Computed values

With r²SCAN, we obtain for a neutral Cu vacancy (V_Cu) in CuHg₂BS₄ (space group #82) (copper chemical potential at its upper limit) a defect formation energy of 0.6 eV.
With r²SCAN, we obtain for a neutral Fe vacancy (V_Fe) in Fe₂CoPt₅ (space group #123) (iron chemical potential at its upper limit) a defect formation energy of 1.6 eV.
With r²SCAN, we obtain for a neutral Gd vacancy (V_Gd) in Gd₃CuO₆ (space group #2) (gadolinium chemical potential at its upper limit) a defect formation energy of 12.0 eV.
Calculations on a neutral Bi vacancy (V_Bi) in CsAg₂BiS₃ (space group #14) (bismuth chemical potential at its upper limit) with r²SCAN+rVV10 yield a defect formation energy of 3.3 eV.
With r²SCAN, we obtain for a neutral O vacancy in Nb2VO6 (space group P42/mnm) (O-rich) a defect formation energy of 5.9 eV.
Calculations on a neutral Hf vacancy in Hf4NiRh (space group F-43m) (Hf-rich) with r²SCAN yield a defect formation energy of 2.1 eV.
With r²SCAN+rVV10, we obtain for a neutral Cd vacancy (V_Cd) in ordered CdTe₀.₂₅S₀.₇₅ (space group #160) (cadmium chemical potential at its upper limit) a defect formation energy of 1.4 eV.
Calculations on a neutral Fe vacancy in Fe2IrSi (space group F-43m) (Fe-rich) with r²SCAN yield a defect formation energy of 0.3 eV.
Calculations on a neutral O vacancy (V_O) in CaGa₄O₇ (space group #15) (oxygen chemical potential at its upper limit) with r²SCAN yield a defect formation energy of 4.1 eV.
Calculations on a neutral N vacancy (V_N) in Hf₃SnN (space group #63) (nitrogen chemical potential at its upper limit) with r²SCAN yield a defect formation energy of 4.2 eV.
Calculations on a neutral Ag vacancy (V_Ag) in Ag₂HgSiSeS₃ (space group #8) (silver chemical potential at its upper limit) with r²SCAN yield a defect formation energy of 0.6 eV.
Calculations on a neutral O vacancy (V_O) in Cu₂ScO₄ (space group #15) (oxygen chemical potential at its upper limit) with r²SCAN yield a defect formation energy of 2.2 eV.